Simulation summary

r²SCAN run on GaIrY [Pnma, #62] finished: mass per unit volume = 10.25 g/cm³, energy relative to competing phases = -26 meV atom⁻¹, cohesive energy = 5.64 eV/atom, electronic density of states at the Fermi level N(EF) = 0.54 per eV per atom
r²SCAN run on AgNaSi [F-43m, #216] finished: mass per unit volume = 4.25 g/cm³, energy relative to competing phases = 411 meV atom⁻¹, cohesive energy = 2.52 eV/atom, electronic density of states at the Fermi level N(EF) = 0.53 per eV per atom